Computed values

UAgGa [P6_3/mmc] / r2SCAN / magnetization M: 1.07 μB/atom
MnFe2MgN [P4/mmm], -1% biaxial strain in the (001) plane / SOGGA / magnetization M: 0.77 μB/atom
MnZnGa4O8 [F-43m] / r2SCAN / magnetization M: 0.36 μB/atom
LiTiSe2 [R-3m], in the unit cell of LiCrSe2 / PBEsol / magnetization M: 0.16 μB/atom